SrCdAsCl (Pmm2) / SevenNet-l3i5+D3(BJ) (machine-learned potential) (remark: doubtful) / formation energy per atom: -1.18 eV atom⁻¹
cubic ordered Zr0.25Ti0.75N (No. 221) / vdW-DF-C09 / formation energy per atom: -2.23 eV atom⁻¹
hexagonal In2GaAlS6 (No. 187) / PBE+D3(BJ) / formation energy per atom: -0.79 eV atom⁻¹
rhombohedral ordered Ga1.5Al0.5O3 (No. 155), R32-ordered, unlike-pair fraction 50% / revPBE (remark: doubtful: it includes the strain energy of another functional's geometry) / formation energy per atom: -1.91 eV atom⁻¹
hexagonal EuMn6Ga2Sn4 (No. 191) / PBE+U / formation energy per atom: -0.07 eV atom⁻¹
tetragonal VTaNb2N4 (No. 123) / PBEsol / formation energy per atom: -1.15 eV atom⁻¹
B3PAsSb (P3m1) / PET-OMAD-S (machine-learned potential) / formation energy per atom: 0.06 eV atom⁻¹
monoclinic Co3Ni4Fe (No. 10) / optB88-vdW (remark: doubtful: it includes the strain energy of another functional's geometry) / formation energy per atom: 0.00 eV atom⁻¹
triclinic In4NPAs2 (No. 1), P1-ordered, unlike-pair fraction 58% / PET-OMat-S (machine-learned potential) / formation energy per atom: -0.06 eV atom⁻¹
hexagonal Na2LiBiO4 (No. 187) / revPBE / formation energy per atom: -1.00 eV atom⁻¹
trigonal MgGe2HfO5 (No. 156) / rev-vdW-DF2 / formation energy per atom: -2.14 eV atom⁻¹
cubic ordered Sn0.125Si0.375Ge0.5 (No. 215) / PBE / formation energy per atom: 0.07 eV atom⁻¹